| Formula | Symmetry | Theory | ε′(633 nm) | Imaginary part of the dielectric constant at a wavelength of 633 nm |
|---|---|---|---|---|
| trigonal GaCrTaC | P-3m1 | DFT (r2SCAN) | 5.1 | 20 |
| monoclinic Sc6As2Te3S | C2/m | DFT (r2SCAN) | 3.7 | 9.4 |
| rhombohedral barium monofluoride | R-3m | DFT (r2SCAN) | -4.1 | 6.6 |
| ZrCrP | P4/nmm | DFT (r2SCAN) | 3.7 | 20 |
| cubic SnRhV6 | Pm-3 | DFT (r2SCAN) | -8.2 | 34 |
| cubic RuHfSr2O6 | Fm-3m | DFT (r2SCAN) | 3.9 | 0.07 |
| orthorhombic Zn3Sc2Ge3 | Pmmm | DFT (r2SCAN) | -8.9 | 30 |
| orthorhombic TiHf2MgN4 | Imma | DFT (r2SCAN) | -1.3 | 2.5 |
| rhombohedral AuPd3Ca2 | R-3m | DFT (r2SCAN) | -7.9 | 16 |
| monoclinic GaIr2Mg8 | C2/m | DFT (r2SCAN) | -10 | 27 |
| Ba2Ag4InGa3 | P-4m2 | DFT (r2SCAN) | -11 | 15 |
| KAmSe2 | R-3m | r²SCAN+rVV10 | 6.7 | 2.1 |
| tetragonal AlFe2Si | P4/mmm | DFT (r2SCAN) | 8.5 | 16 |
| orthorhombic Al2NiHo | Cmcm | DFT (r2SCAN) | -1.7 | 20 |
| orthorhombic U3CaP4 | Cmmm | DFT (r2SCAN) | 6.9 | 7.9 |
| monoclinic IrNb2Si2 | C2/m | DFT (r2SCAN) | 7.1 | 27 |
| orthorhombic ZnHfSi | Pnma | DFT (r2SCAN) | 4.3 | 24 |
| tetragonal SnCuV2 | P4/mmm | DFT (r2SCAN) | 12 | 24 |
| orthorhombic InIrLa2 | Cmcm | DFT (r2SCAN) | -0.78 | 13 |
| trigonal Ga2Pd2YLa | P-3m1 | DFT (r2SCAN) | -4.5 | 9.5 |
| orthorhombic AgYLa | Cmcm | DFT (r2SCAN) | -5.3 | 16 |
| rhombohedral HfYAs2 | R-3m | DFT (r2SCAN) | 6.3 | 7.4 |
| tetragonal AlPt2CaSi | I-4m2 | DFT (r2SCAN) | -16 | 15 |
| LaY2Ag6 | P6/mmm | DFT (r2SCAN) | -11 | 9.3 |
| orthorhombic Rh3ScSi2 | Imma | DFT (r2SCAN) | 2.2 | 24 |
| monoclinic WTa2SeS5 | Cm | r²SCAN+rVV10 | 8.6 | 0.97 |
| BaIr2Zn | R-3m | DFT (r2SCAN) | 2.7 | 9.4 |
| monoclinic ZrHfLaN3 | P21/m | DFT (r2SCAN) | 1.8 | 5.3 |
| InF | P4/nmm | r²SCAN+rVV10 | 16 | 5.9 |
| tetragonal Rh2CoMg | P4/mmm | DFT (r2SCAN) | -6.2 | 29 |
| tetragonal Sn4Pd15Sb | P4/mmm | DFT (r2SCAN) | -10 | 35 |
| tetragonal AgPt3Sr2Sb4 | P-4m2 | DFT (r2SCAN) | -3.2 | 8.2 |